Simulation summary

## AgAl4 [P-6m2, hexagonal], +2% biaxial strain in the (11-20) plane
PBEsol results
density of states within about 0.2 eV of the Fermi level: 0.363 states/eV per atom
energy relative to the unstrained cell: 2.569 meV/atom
mean in-plane stress, positive in tension: 1.869 GPa

## HfZr2NbS8 [Pmm2]
PBEsol results
density: 5.072 g/cm³
mean distance to the nearest neighbour: 2.511 Å
lattice constant a: 4.321 Å
lattice constant b: 4.321 Å
lattice constant c: 12.46 Å
mean distance from the S site to its first shell of neighbours: 2.763 Å